compound; space group; system; method; ΔHf [eV per atom]; experiment
As; P6/mmm; -; DFT-PBE; 0.28; As (yellow): formation enthalpy = 0.151 eV/atom (relative to gray arsenic)
LiBa4B3N6; Im-3m; -; DFT (r2SCAN); -1.17; -
Cs1 Pb1 Tl1; Cm; non-spin-polarized; DFT (r2SCAN); -0.21; -
WTcBr6; P-31m; -; r2SCAN+U+rVV10; -0.56; -
Cr1 O6 Pb2 V1; P21/m; -; r2SCAN+U; -2.01; -
RuRhH6; Imm2; no spin; DFT (r2SCAN); 0.12; -
Hg3O2Cl; P-1; -; r2SCAN+D4; -0.51; -
Eu5Ge3; I4/mcm; -; DFT-PBE; -0.67; -
B2 Eu1 Hf1 O6; R-3; -; DFT (r2SCAN); -3.16; -
Ge2As2Te5; P-3m1; -; r2SCAN+rVV10; -0.02; -
Cr1 O6 V2; P42/mnm; -; DFT-PBE; -2.21; -
As4 Rb2 Rh3 V1; Cmme; -; DFT-PBEsol; -0.53; -